Simulation summary

r²SCAN gives a (013) slab of PtIrRh (space group Pmmn) a r²SCAN adsorption energy E_ads of molecularly adsorbed H₂O of -0.62 eV. r²SCAN predicts that a (110) slab of Ga₂Pt₄Ni (space group Ibam) has a r²SCAN adsorption energy E_ads of molecularly adsorbed H₂O of -0.49 eV. r²SCAN gives the (001) surface of Hf15Pb6C10 (space group C2/m) a r²SCAN adsorption energy E_ads of molecularly adsorbed H₂O of -0.10 eV. r²SCAN predicts that a (010) slab of GaCu₂S₃ (space group Cc) has a r²SCAN adsorption energy E_ads of molecularly adsorbed H₂O of -0.98 eV. r²SCAN gives a (100) slab of Ir₂Ca₂NaO₇ (space group Cmc2₁) a r²SCAN adsorption energy E_ads of molecularly adsorbed H₂O of -0.97 eV. r²SCAN predicts that a (0001) slab of Au₂Ti₃N₂ (space group P-3m1) has a r²SCAN adsorption energy E_ads of molecularly adsorbed H₂O of -0.26 eV. r²SCAN gives a (0001) slab of AuNb₂TaC₂S (space group P-6m2) a r²SCAN adsorption energy E_ads of molecularly adsorbed H₂O of -0.27 eV. r²SCAN gives a (0001) slab of Au₄Ta₅C₃ (space group R-3m) a r²SCAN adsorption energy E_ads of molecularly adsorbed H₂O of -0.30 eV.